r2SCAN predicts that B substituting for Si at the Σ5 (210)[001] symmetric tilt grain boundary in fluorite NiSi₂ (substituting on the most compressed Si site, one solute atom per 1.30 nm²) (remark: not checked against measurements) has an energy change on moving the solute from a substitutional site in bulk NiSi₂ to the segregation site of -0.01 eV.